Compound; Space group; System; Theory; Remark; Surface energy [J/m2]
MnMoN2(0 2 1) surface; No. 57; -; DFT (r2SCAN); perhaps lowered by a distortion; 2.2
Hf5ZnSb3; P63/mcm; (0001) surface; r2SCAN+rVV10; -; 1.8